Compound  Symmetry  System  Theory  Remark  Formation energy E_f [eV]
Cu4BN2Cl  P4/mmm  neutral Cl-on-N antisite, 32-atom cell, from the pure elements  WC  doubtful: it includes the strain energy of another functional's geometry  2.42